Simulation summary

gas-phase reaction Sb(NEt2)3 + NH3 → Sb(NH2)(NEt2)2 + HNEt2
functional: PBE0-D3(BJ)
remark: not checked against measurements; the barrier from the reactants' complex may be much higher
activation enthalpy at 298 K (one step, from separated reactants): 64.8 kJ/mol
activation entropy at 298 K and 1 bar (one step, from separated reactants): -170 J/(mol K)

gas-phase reaction Y(nPr)3 → YH(nPr)2 + propene
functional: ωB97M-V//PBE0-D3(BJ)
remark: not checked against measurements; the saddle lies below the separated products
activation enthalpy at 298 K (one step): 66.8 kJ/mol
Gibbs energy of activation at 298 K and 1 bar (one step): 65 kJ/mol
Gibbs energy of activation at 500 K and 1 bar (one step): 64 kJ/mol
Gibbs energy of activation at 700 K and 1 bar (one step): 64 kJ/mol